## amorphous HfO2 with 6.7 OH/nm², reaction [C2H5S2]* + HfCl4 → Cl* + [C2H5S2]HfCl3 at a full inhibitor layer of 1,2-ethanedithiol (bound by ethanedithiol + OH* → C2H5S2* + H2O; 3.3 per nm²), supercell area of 1.19 nm²
HSE06-D3(BJ)//r2SCAN+rVV10 results
remark: not checked against measurements; one patch of a glass that a learned potential made
adsorbed-product state energy with respect to the isolated reactants: -1.44 eV